First-principles data

[v2-sregTM] Sr2LaTaO6 (space group C2/m), on the lattice of Ba2LaTaO6: computed smallest direct gap = 3.879 eV
[evGW0@PBEsol] Cu3TaS3Te (space group R3m, no. 160) (remark: doubtful: the step to a band edge, which was taken from another method's bands, may not hold here): computed VBM–CBM gap = 2.69 eV